We ran PET-OMat-S (machine-learned potential) on the neutral gallium vacancy (V_{Ga}) (next to 4 As) in InGaAsSb (P3m1) (32-atom supercell, elemental reference states) and found that its formation energy E_f is 2.48 eV.
When monoclinic AlGaO₃ is calculated with BLYP (remark: doubtful: it includes the strain energy of another functional's geometry), the formation energy per atom is -2.52 eV atom⁻¹.
We ran PET-OMat-S (machine-learned potential) on AuCuSnBi (P3m1) and found that its bulk modulus B is 70 GPa.
When Mg₅AlIn (C2/m) is calculated with PET-MAD-S 1.6 (machine-learned potential) (remark: doubtful), the ΔH_mix relative to Mg₅In₂ (C2/m) and Mg₅Al₂ (C2/m) is -0.550 meV atom⁻¹.
We ran PBE+D3(BJ) on the neutral chlorine vacancy (V_{Cl}) (site 1 of 2) in CsRbO₆Cl₂ (R3m) (30-atom supercell, elemental reference states) (remark: doubtful: it includes the strain energy of another functional's geometry) and found that its formation energy E_f is 1.24 eV.
When niobium on the tantalum site (Nb_{Ta}) in HfTaSe₄ (P3̄m1) (1 in every 4 substituted) is calculated with DFT (LDA) (remark: doubtful: it includes the strain energy of another functional's geometry), the energy of substitution is -0.27 eV.
We ran DFT (LDA) on ordered Ga₀.₅Al₀.₅P (P4̄m2) and found that its length of lattice vector a is 3.828 angstrom, its c lattice constant is 10.82 angstrom, its crystal density is 3.325 g/cm³, its average nearest-neighbor distance is 2.342 angstrom and its minimum nearest-neighbour distance is 2.338 angstrom.
We ran DFT (LDA) on C substituting for N in Ge3N4 (I-43d) (6.25% C) and found that its net magnetic moment of the simulation cell (spin only) is 1 μ_B and its highest spin moment of any atom is 0.231 μ_B.
We ran DFT-PBE on the (111) face of L12 Fe₃Pd (4.3 Å thick) (remark: doubtful: differences from other cells or methods may come from unequal k-meshes, smearings or other settings) and found that its highest spin moment of any atom is 2.885 μ_B.
When Ba2SrCl6 (P-62m) is calculated with PBE+D4, the formation energy per atom is -2.76 eV atom⁻¹.
When the (001) face of α-cristobalite GeO₂ (7.3 Å thick) is calculated with DFT-PBEsol, the EA is 6.02 eV.
We ran PBE+D3 on GaAl₂AsP₂ (Imm2) and found that its G_Hill is 44.96 GPa, its Hill Young's modulus E_H is 113.5 GPa and its ΔH_mix relative to GaAl₂P₃ (Imm2) and GaAl₂As₃ (Imm2) is -0.095 meV atom⁻¹.
When the (0001) surface of corundum-type In2O3 (R-3c) (9.7 Å film) is calculated with AM05 (remark: doubtful: it includes the strain energy of another functional's geometry), the specific surface energy is 1.20 J m⁻².
We ran DFT (LDA) on the (110) face of ordered PbS₀.₅Se₀.₅ (P4mm) (15.3 Å thick) and found that its EA is 4.15 eV.
We ran PBE+D3(BJ) on tellurium on the iodine site (Te_{I}) in SbSI (Pnma) (1 in every 8 substituted) and found that its net magnetic moment of the simulation cell (spin only) is 0.998 μ_B and its highest spin moment of any atom is 0.337 μ_B.
When the (112̄0) face of Si₂CGe (P3m1) (5.2 Å thick) is calculated with DFT-PBE, the specific surface energy is 0.55 J m⁻².
When Mn₃ZnF₈ (P2/m) is calculated with PBE+U, the highest spin moment of any atom is 4.715 μ_B.
We ran DFT-PBEsol on the (100) surface of NaMnSb (P4/nmm) (4.3 Å film) (remark: not the ground state) and found that its magnetization M is 1.28 Bohr magnetons per atom.
We ran DFT-PBEsol on the (001) face of rock-salt MgS (10.4 Å thick) and found that its calculated band-gap energy is 2.89 eV.
We ran DFT-HSE06 on a thin (100)-oriented layer of ordered Zr₀.₅Ti₀.₅O₂ (film thickness ~8 Å) and found that its calculated smallest valence-to-conduction band gap at the same k-point is 4.811 eV.
We ran DFT-r2SCAN on Zr₅TiN₆ (Pmmm) and found that its length of lattice vector a is 3.210 angstrom, its b-axis length is 4.541 angstrom and its c lattice constant is 9.629 angstrom.
We ran HSE06@PBE on the (110) face of ordered Hf₀.₅Zr₀.₅O₂ (I4₁/a) (3.6 Å thick) and found that its calculated smallest valence-to-conduction band gap at the same k-point is 5.640 eV.
We ran PET-OMAD-S (machine-learned potential) on the (112̄0) face of PbCdSSe (R3m) (4.1 Å thick) and found that its specific surface energy is 0.23 J m⁻².
We ran PBE+D3(BJ) on ordered PtS₀.₅Se₁.₅ (P2/m) and found that its average layer spacing d_avg is 9.596 angstrom.
We ran DFT-PBEsol on selenium on the iodine site (Se_{I}) in a sheet of ZnI₂ (1 in every 24 substituted) and found that its net magnetic moment of the simulation cell (spin only) is 1 μ_B and its highest spin moment of any atom is 0.354 μ_B.
We ran DFT (LDA) on the neutral antimony vacancy (V_{Sb}) (site 1 of 3) in a sheet of BiSb₃Se₄Te₂ (20-atom supercell, elemental reference states) (remark: doubtful: it includes the strain energy of another functional's geometry) and found that its formation energy E_f is 2.69 eV.
When the (101̄0) face of NiAs-type NiBi (P6₃/mmc) (3.6 Å thick) is calculated with DFT (LDA), the electron work function is 4.61 eV.
When substitutional gallium (Ga_{C}) in BC8 C (1 in every 32 substituted) is calculated with DFT-PBEsol, the energy of substitution is 6.32 eV.
We ran DFT-PBE on Tl₆TaNbS₄Se₄ (Cmm2) and found that its hole effective mass m_h* harmonically averaged over directions is 0.624 mₑ and its ΔH_mix relative to Tl₃NbS₂Se₂ (Fmm2) and Tl₃TaS₂Se₂ (Fmm2) is 0.030 meV atom⁻¹.
When the (100) face of LiZrSiP (P4/nmm) (3.5 Å thick) is calculated with DFT-PBE, the EA is 3.36 eV.
When KRbSn2O3 (R-3m) is calculated with DFT-PBEsol, the Debye temperature (elastic) is 257.5 K.
When Fe₂CoNi (P4/mmm) is calculated with DFT-PBE, the density of states N(E) averaged over approximately E_F ± 0.2 eV is 1.219 states/eV per atom, the spin polarization around the Fermi energy is -75.48 % and the highest spin moment of any atom is 2.758 μ_B.